First-principles data

We ran GGA-PBE on Na2CdSi (space group F-43m, cubic) and found that its density is 3.664 g/cm³, its mean distance to the nearest neighbour is 3.017 Å, its lattice constant a is 6.966 Å and its mean distance from the Si site to its 8 nearest neighbours is 3.017 Å. When spinel zinc chromite (+2.4% biaxial strain in the (001) plane) is calculated with GGA-PBEsol (remark: not the ground state), the density is 5.315 g/cm³, the mean distance to the nearest neighbour is 1.978 Å, the shortest distance from Zn to its first shell of neighbours is 1.990 Å, the longest distance from Zn to its first shell of neighbours is 1.990 Å and the strain normal to the (001) plane is -2.755 %. In the lab, unstrained ZnCr2O4 (Fd-3m) shows a density of 5290 kg/m³. When HfVAlC (space group P-6m2) (P3m1 order with 0% unlike pairs) is calculated with GGA-PBE, the density is 7.670 g/cm³, the mean distance to the nearest neighbour is 2.324 Å, the lattice constant a is 3.138 Å and the lattice constant c is 27.25 Å. When ordered RbIn0.5Al0.5Se2 (space group I-42m, tetragonal) is calculated with GGA-PBEsol, the density is 4.570 g/cm³, the mean distance to the nearest neighbour is 2.692 Å, the lattice constant a is 8.233 Å, the lattice constant c is 6.740 Å and the mean distance from the Al site to its 4 nearest neighbours is 2.437 Å.